{"compound": "tetragonal CaMnFeP₂", "space_group": "No. 119", "system": "(101) surface plane, P-terminated, with Fe beneath and, on the other side, P-terminated, with Mn beneath", "method": "r2SCAN", "surface energy γ̄ (mean of top and bottom surfaces) [J m-2]": 1.02, "average isotropic surface stress (positive = tensile) [N/m]": -0.6}
{"compound": "rutile SnO2", "space_group": "P42/mnm", "system": "Al on Sn's site next to a vacancy of O", "method": "HSE06", "remark": "at or just beyond a band edge in HSE06", "(+1/0) donor level above the valence band [eV]": 2.90, "(+1/0) donor level below the conduction band [eV]": -0.06}
{"compound": "AgGeSiP3", "space_group": "Cm", "system": "Cr on Ge's site", "method": "r2SCAN with HSE06 band edges", "remark": "further charges may be stable", "number of unpaired electrons in the -1 charge state": 3}
{"compound": "orthorhombic Cd₂BeO₃", "space_group": "No. 36", "system": "Al substitutional on Be", "method": "r2SCAN with HSE06 band edges", "remark": "further charges may be stable; Its formation energy is below zero at every Fermi level, so either the crystal takes up this defect in bulk, or a competing phase that would limit it isn't listed", "(+1/0) donor level above the valence band [eV]": 2.12, "(+1/0) donor level below the conduction band [eV]": 0.03}
{"compound": "PdGeS3", "space_group": "C2/m", "system": "S on Ge's site, in the growth that favours it most", "method": "r2SCAN+rVV10 with HSE06 band edges", "remark": "further charges may be stable", "defect formation enthalpy with the Fermi energy at midgap [eV]": 2.45}
{"compound": "orthorhombic Cs₂ZnBr₄", "space_group": "No. 62", "system": "(010) surface plane, Br-terminated, with Cs₂ZnBr₂ beneath", "method": "r2SCAN+rVV10", "computed Eg,surf [eV]": 4.31}
{"compound": "orthorhombic La₂Rh₅B₄", "space_group": "No. 69", "system": "(111) surface plane, Rh-terminated, with La beneath and, on the other side, La-terminated, with B beneath", "method": "r2SCAN", "surface energy γ̄ (mean of top and bottom surfaces) [J m-2]": 1.80, "average isotropic surface stress (positive = tensile) [N/m]": 2.0}
{"compound": "CaMgB14", "space_group": "Imma", "system": "(010) surface, ending in half a plane of CaMg over B", "method": "r2SCAN", "displacement of surface calcium atoms away from the middle of the slab [angstrom]": -0.12, "displacement of surface magnesium atoms away from the middle of the slab [angstrom]": 0.27}
{"compound": "orthorhombic Rb₂ZnH₄", "space_group": "No. 62", "system": "Cu substitutional on Zn", "method": "r2SCAN with HSE06 band edges", "number of unpaired electrons in the +1 charge state": 0.00, "number of unpaired electrons in the 0 charge state": 1, "number of unpaired electrons in the -1 charge state": 0.00}
{"compound": "orthorhombic Te₂SO₇", "space_group": "No. 31", "system": "(010) surface plane, O-terminated, with S (out of SO₂), 2 O (out of SO₂), O and 2 Te beneath, from the bulk band edges", "method": "HSE06", "VBM depth below vacuum [eV]": 9.44}
{"compound": "monoclinic PdSeO₃", "space_group": "No. 12", "system": "Cl substitutional on O, 4i Wyckoff site with reduced coordinates (0.11, 0, 0.87)", "method": "r2SCAN+rVV10 with HSE06 band edges", "remark": "further charges may be stable", "number of unpaired electrons in the +1 charge state": 0.00, "number of unpaired electrons in the 0 charge state": 1}
{"compound": "Al₃CoC₃", "space_group": "No. 166", "system": "randomly substituted solid solution", "method": "r2SCAN", "enthalpy of mixing [meV/atom]": 161.1, "symmetric Margules parameter W [eV per shared site]": 1.503, "spin magnetisation per atom [μB per atom]": 0.13, "density ρ [g/cc]": 3.75, "deviation from Vegard's law, (V − V_Vegard)/V_Vegard [%]": 2.7}
{"compound": "CaLaAgTe3", "space_group": "P21/m", "system": "Pm on Ca's site", "method": "r2SCAN+rVV10 with HSE06 band edges", "remark": "4f levels left out", "(+1/0) donor level above the valence band [eV]": 1.23, "(+1/0) donor level below the conduction band [eV]": 0.02}
{"compound": "orthorhombic MgCdTe₂", "space_group": "No. 26", "system": "Li substitutional on Mg", "method": "DD-RSH-CAM", "(+1/−1) transition level above the valence band [eV]": 0.50, "(+1/−1) transition level below the conduction band [eV]": 2.46}
{"compound": "tetragonal Eu₅Sn₃H", "space_group": "No. 140", "system": "(102) surface plane, Eu-terminated, with Sn beneath", "method": "r2SCAN", "displacement of surface europium atoms away from the middle of the slab [angstrom]": -0.13}
{"compound": "monoclinic Ba₃BiRuIrO₉", "space_group": "No. 9", "system": "(110) surface plane, terminated by a half layer of Ba₂Bi₂, with O and 2 O beneath, from the bulk band edges", "method": "HSE06", "EA [eV]": 2.24}
{"compound": "triclinic Ba₂V₂O₇", "space_group": "No. 2", "system": "(010) surface plane, O-terminated, with VO beneath", "method": "r2SCAN", "displacement of surface oxygen atoms away from the middle of the slab [angstrom]": 0.58}
{"compound": "orthorhombic AlF₃", "space_group": "No. 63", "system": "S substitutional on F, 16h site at (0.18, 0.11, 0.53)", "method": "r2SCAN with HSE06 band edges", "remark": "further charges may be stable", "(0/−1) acceptor level above the valence band [eV]": 6.47, "(0/−1) acceptor level below the conduction band [eV]": 3.79}
{"compound": "orthorhombic Sc₃AsSe₂", "space_group": "No. 71", "system": "(011) surface plane, terminated by a half layer of Sc, with Se, Sc and As beneath", "method": "r2SCAN", "azimuthally averaged tensile surface stress [N/m]": 0.3}
{"compound": "orthorhombic Ba(NH₃)(BH₄)₂", "space_group": "No. 62", "system": "(101) surface plane, terminated by 2 H, with a half layer of H and H beneath, from the bulk band edges", "method": "HSE06", "VBM depth below vacuum [eV]": 7.80}
{"compound": "monoclinic SbTe₂Se₆", "space_group": "No. 12", "system": "(401̄) surface plane, Se-terminated, with Te, Se, Se and Sb beneath", "method": "r2SCAN+rVV10", "azimuthally averaged tensile surface stress [N/m]": -0.2}
{"compound": "Ca3AuAl3Si2", "space_group": "P-62m", "system": "(10-11) surface, ending in Al over Ca", "method": "r2SCAN", "vacuum work function [eV]": 3.31}
{"compound": "orthorhombic Sn₂IF₃", "space_group": "No. 63", "system": "(100) surface plane, Sn₂IF₃-terminated, with Sn₂IF₃ beneath, from the bulk band edges", "method": "HSE06", "EA [eV]": 2.49}
{"compound": "β-MnNi", "system": "(111) surface plane, terminated by a half layer of Ni, with Mn beneath", "method": "r2SCAN", "site-projected magnetic moment of the outermost Ni atoms [Bohr magnetons]": 0.83, "site-projected magnetic moment of the outermost Mn atoms [Bohr magnetons]": 3.96}
{"compound": "orthorhombic La₂Au", "space_group": "No. 62", "system": "(001) surface plane, La-terminated, with LaAu beneath", "method": "r2SCAN", "γ_surf [J m-2]": 0.83}
{"compound": "TiSe₀.₀₆₂O₁.₉₃₈", "space_group": "No. 61", "system": "randomly substituted solid solution", "method": "r2SCAN", "E_f [eV per atom]": -3.20}
{"compound": "tetragonal NbN", "space_group": "No. 109", "system": "(001) surface plane, Nb-terminated, with N beneath, from the bulk band edges", "method": "HSE06", "EA [eV]": 4.40}
{"compound": "monoclinic Cu₂ZnSiTe₃S", "space_group": "No. 8", "system": "(111̄) surface plane, Cu-terminated, with Te beneath and, on the other side, Te-terminated, with Si beneath", "method": "r2SCAN", "surface energy γ̄ (mean of top and bottom surfaces) [J m-2]": 0.45, "average isotropic surface stress (positive = tensile) [N/m]": 0.3}
{"compound": "IrSbS", "space_group": "Pca21", "system": "(001) surface, ending in Sb over Ir, from the bulk band edges", "method": "HSE06", "VBM depth below vacuum [eV]": 6.16}
{"compound": "triclinic Y₄Zr₃O₁₂", "space_group": "No. 2", "system": "Hf substitutional on Y, 2i, frac. coords. 0.39 0.7 0.87, growth conditions minimizing the defect's E_form", "method": "r2SCAN with HSE06 band edges", "remark": "further charges may be stable", "energy of formation for net charge +1 with the electron chemical potential at the VBM [eV]": -4.31}
{"compound": "LiCuO", "space_group": "I4/mmm", "system": "Cl on O's site, in the growth that favours it most", "method": "r2SCAN with HSE06 band edges", "defect formation enthalpy with the Fermi energy at midgap [eV]": 3.03}
{"compound": "rutile GeO₂", "system": "Ga substitutional on Ge next to a N substitutional on O", "method": "PBE0", "binding energy of the complex for (Ga_Ge-N_O)⁻¹ formed from Ga_Ge⁻¹ + N_O⁰ (> 0 is attractive) [eV]": -0.17, "binding energy of the complex for (Ga_Ge-N_O)⁻² formed from Ga_Ge⁻¹ + N_O⁻¹ (> 0 is attractive) [eV]": -0.84}